| formula | symmetry | method | magnetic moment [μB/atom] |
|---|---|---|---|
| BaC2MnO6 | R-3 | r²SCAN+U | 0.00 |
| AlCe2Ru2 | Cmce | r²SCAN | 0.09 |
| Al3Sb3Ti4Zr6 | P-62m | r²SCAN | 0.00 |
| Br7In3Pa | Cm | r²SCAN+rVV10 | 0.09 |
| La2NNiPt | P4/mmm | r²SCAN | 0.10 |
| C2Cr6N | P-31m | r²SCAN | 0.00 |
| Sc2Zr | Cmcm | r²SCAN | 0.20 |
| AsBaO6Pd | P312 | r²SCAN | 0.11 |
| AlNiPd2 | Fm-3m | r²SCAN | 0.00 |
| Ca3MnS8Y3 | R-3m | r²SCAN | 0.00 |
| Ga3MnPt12 | P4/mmm | r²SCAN | 0.00 |
| Eu2GeMoO8 | I-4 | r²SCAN | 1.00 |
| Nb2FeNi9 | P4/mmm | r²SCAN | 0.40 |
| As2KMnO7 | P-1 | r²SCAN+U | 0.00 |
| CuF8MnNa2 | C2/m | r²SCAN+U | 0.00 |
| Br6Eu2K | P-31m | r²SCAN+rVV10 | 1.44 |
| Fe2Pt | Immm | r²SCAN | 2.15 |
| CMg2SSc6 | Fm-3m | r²SCAN | 0.06 |
| Ba3CrTi2O9 | C2/m | r²SCAN+U | 0.00 |
| Mg14MnNiO16 | P4/mmm | r²SCAN+U | 0.00 |
| CeCo3F12Hg2 | C2/m | r²SCAN+U | 0.17 |
| Na3PaS6U2 | C2/m | r²SCAN | 0.00 |
| Pt5Ti2V | Ibam | r²SCAN | 0.00 |
| CeF5Rb | C2/c | r²SCAN | 0.00 |
| O12RhTl2W3 | C2/m | r²SCAN | 0.06 |
| Cl7K3Mn | P4/mbm | r²SCAN+U+rVV10 | 0.00 |
| CeCuSe2 | P2_1/c | r²SCAN | 0.25 |
| Ba3O7Pu2 | I4/mmm | r²SCAN | 0.00 |
| F9MgNa2Rb3 | P-3m1 | r²SCAN | 0.13 |
| KO8P2Tc | R-3 | r²SCAN | 0.17 |
| CoInF5 | C2/c | r²SCAN+U | 0.00 |
| MnSe3SrZn | Cmcm | r²SCAN | 0.00 |